{"compound": "RuNbC2", "space_group": "P-6m2", "system": "at a pressure of 6 GPa", "method": "PET-MAD-S 1.6 (machine-learned potential)", "mean atomic volume [Å3/atom]": 11.9}
{"compound": "ordered Sn0.75Ge0.25Te", "space_group": "R3m", "system": "(10-10) in-plane biaxial strain of -2.4%", "method": "PET-OMat-S (machine-learned potential)", "mean atomic volume [Å3/atom]": 31.8}
{"compound": "SnPt2S6", "space_group": "P-31m", "system": "(0001) in-plane biaxial strain of +2%", "method": "PBE+D3(BJ)", "harmonic mean of the directional hole effective masses [m_e]": 0.654, "ΔE vs. the undeformed cell [meV/atom]": 8.798, "⟨σ∥⟩ (tension positive) [GPa]": 3.489}
{"compound": "H2SnMoO6", "space_group": "R-3", "method": "DFT (r2SCAN)", "mean atomic volume [Å3/atom]": 8.8}